| Compound | Space group | System | Method | Result |
|---|---|---|---|---|
| InGa2As3 | P63mc | on the lattice of InGa2P3 | r2SCAN | avg. NN distance rNN 2.397 Å; ⟨dNN⟩ (As site, 4-fold coordination) 2.431 Å |
| Li₃ScAs₂ (lithium scandium arsenide) | No. 164 | constrained to the Li₃GdAs₂ lattice | PBEsol | avg. NN distance rNN 2.611 Å; ⟨dNN⟩ (Sc site, 6-fold coordination) 2.893 Å |
| HgTe | P3221 | +3.6% shear strain between [11-20] and [0001] | HSE06 | avg. NN distance rNN 2.693 Å; shortest Hg–X distance (X in the first shell) 2.683 Å; longest Hg bond length in the first coordination shell 2.714 Å |
| Ca₃MgO (calcium magnesium oxide) | No. 221 | constrained to the Ba₃MgO lattice | PBEsol | avg. NN distance rNN 2.975 Å; ⟨dNN⟩ (Ca site, 2-fold coordination) 2.748 Å |
| FePt2Sb | I4/mmm | on the lattice of FeRh2Sb | PBEsol | avg. NN distance rNN 2.702 Å; ⟨dNN⟩ (Pt site, 12-fold coordination) 2.741 Å |
| Ti-Pd-Au-In compound TiPdAuIn | No. 216 | constrained to the TiPdCuIn lattice | r2SCAN | avg. NN distance rNN 2.732 Å; ⟨dNN⟩ (Au site, 8-fold coordination) 2.732 Å |
| Ba-Ca-Cd compound BaCa₄Cd | No. 123 | biaxially strained by +3% in the (001) plane, cell otherwise fixed | r2SCAN | avg. NN distance rNN 3.718 Å; shortest Cd–X distance (X in the first shell) 3.408 Å; longest Cd bond length in the first coordination shell 3.408 Å |
| RbNaCdF₆ (rubidium sodium cadmium fluoride) | No. 149 | strained +1.5% in shear between [112̄0] and [0001] | r2SCAN | avg. NN distance rNN 2.159 Å; longest F bond length in the first coordination shell 2.287 Å |